Calculated properties

According to r2SCAN molecular dynamics, the recoil ejection of F from the surface of single layer of MoS$_{2}$, modified by S→F substitution at 1.4 per nm² (kick along the outward normal to the F atom, which has 3 F-Mo bonds to the surface and lies 0.27 Å below the highest atom, 1.40 nm² cell at 0 K, one trajectory after a recoil of 5.063 eV) (remark: the fragment may still share charge with the slab where its flight was stopped) has a kinetic energy of the F along the normal (at 7.73 fs) of 4.21 eV, a kinetic energy of the F along the normal (at 16.59 fs) of 2.96 eV, a kinetic energy of the F along the normal (at 25.3 fs) of 2.18 eV, a kinetic energy of the F along the normal (at 37.49 fs) of 1.59 eV, a kinetic energy of the F along the normal (at 51.49 fs) of 1.24 eV and a kinetic energy of the F along the normal (at 64.27 fs) of 1.09 eV.
According to r2SCAN molecular dynamics, the recoil ejection of F from the surface of Si(111):H (1 H per top Si) + 5.2 HF/nm² (kick along the outward normal to the F atom, which has 1 F-Si bond to the surface and is outermost, 1.15 nm² cell at 0 K, one trajectory after a recoil of 8.741 eV) has a kinetic energy of the F along the normal (at 5.89 fs) of 7.22 eV, a kinetic energy of the F along the normal (at 12.63 fs) of 5.05 eV, a kinetic energy of the F along the normal (at 20.68 fs) of 3.30 eV, a kinetic energy of the F along the normal (at 29.68 fs) of 2.17 eV, a kinetic energy of the F along the normal (at 41.68 fs) of 1.44 eV and a kinetic energy of the F along the normal (at 55.18 fs) of 1.04 eV.